formula; system; method; remark; H₂O adsorption energy per pair of charges placed on the faces, relative to the clean slab (negative if exothermic) [eV]
a free-standing (011) film of 8 cation layers cut from polar orthorhombic (Pca21) Hf0.5Zr0.5O2; polar axis c, Hf and Zr in alternate planes, at -1.5% biaxial strain, with 1 × (OH⁻ added on the positive face and H⁺ added on the negative face) per 36 Å² cell; HSE06 on r2SCAN+rVV10 geometries; "not checked against measurements; the bare film is only metastable"; -2.885